Simulation summary

1. HF adsorbed on Rh(111) precovered with 9.9 F per nm², 1.01 nm² cell: optB88-vdW//rev-vdW-DF2 (remark: the same calculation in rev-vdW-DF2 missed its lab check on clean surfaces; an adsorbed state may be short-lived; it binds differently on the clean surface) change in adsorption energy relative to the clean surface (positive = weaker binding) -0.55 eV
2. CHOH adsorbed on Mo(110) precovered with 10.7 CO per nm², 1.12 nm² cell: r2SCAN+rVV10//rev-vdW-DF2 (remark: the same calculation in rev-vdW-DF2 missed its lab check on clean surfaces; an adsorbed state may be short-lived) change in adsorption energy relative to the clean surface (positive = weaker binding) 0.68 eV
3. COOH/Ru(0001) precovered with cod at a density of 1.3 nm⁻², 1.59 nm² cell, cod: 1,5-cyclooctadiene: r2SCAN+rVV10//rev-vdW-DF2 (remark: the same calculation in rev-vdW-DF2 missed its lab check on clean surfaces; the clean surface's cell may differ in width) change in adsorption energy relative to the clean surface (positive = weaker binding) -0.14 eV